alpha-cristobalite SiO$_2$ in P4$_1$2$_1$2 by HSEsol → calculated largest gap near E$_F$ 7.283 eV, calculated occupied-unoccupied gap 7.283 eV [measured: SiO2 (amorphous, fused silica): band gap 8.9 eV]
orthorhombic TiSnS$_4$ in Imma by PET-OMat-S+D3(BJ) (machine-learned potential) → enthalpy of formation -0.9 eV per atom